| Compound | System | Method | Remark | Result |
|---|---|---|---|---|
| amorphous Ni–Ta–W–P alloy (55 at.% Ni, 17 at.% Ta, 5 at.% W and 23 at.% P) | - | r2SCAN | a learned potential made the glass; this method failed its lab check | total thermal conductivity (600 K) 8.27 W/(m K) |
| amorphous Si74H21C5 (density 2.117 g/cm³) | - | r²SCAN+rVV10 | a learned potential made the glass | Young's modulus 91.330 GPa; mean coordination 3.974; mean bond length 2.330 Å; formation energy 0.196 eV/atom; pressure 0.697 GPa |
| amorphous silicon zirconium oxynitride (Si0.76Zr0.24O1.333N0.444) | - | r²SCAN+rVV10 | a learned potential made the glass | density 3.17 g/cm³ |
| amorphous HfSiO4 | interstitial Pt, mean over sites | r2SCAN | the same calculation in HSE06 failed its lab check; a learned potential made the glass | transition level above valence band (+3/+2) -0.27 eV; transition level above valence band (+2/+1) 1.53 eV; transition level above valence band (+1/0) 1.61 eV; transition level above valence band (0/-1) 3.52 eV; transition level above valence band (+2/0) 1.57 eV |
| a-Ga–S (26 at.% Ga and 74 at.% S) | - | r²SCAN+rVV10 | a learned potential made the glass; this method failed its lab check; its conductivities tend to be low | Allen-Feldman thermal conductivity at 300 K 0.199 W/(m K); thermal diffusivity at 300 K 0.135 mm²/s |
| amorphous C40H38Si22 (density 1.772 g/cm³) | - | r2SCAN | a learned potential made the glass | static dielectric constant 5.367 |
| amorphous Ge13Se52Te35 | - | r²SCAN+rVV10 | a learned potential made the glass | density 4.796 g/cm³; Young's modulus 14.759 GPa; mean coordination 2.327; mean bond length 2.516 Å; formation energy -0.018 eV/atom |
| a-Ge–As–S (26 at.% Ge, 39 at.% As and 35 at.% S) | - | r²SCAN with HSE06's shift | a learned potential made the glass | refractive index at 1550 nm 3.005 |